We ran DFT-r2SCAN on Ti migration along the Σ9 (114)[1-10] symmetric tilt GB of bcc Mo (remark: this method missed its lab check) and found that its migration barrier of the Ti_Mo–V_Mo complex in the [1-10] direction is 1.78 eV, its migration barrier of the Ti_Mo–V_Mo complex in the [22-1] direction is 1.85 eV, its migration activation energy Em of interstitial(cy) Ti parallel to [1-10] is 1.20 eV and its migration activation energy Em of interstitial(cy) Ti parallel to [22-1] is 1.57 eV.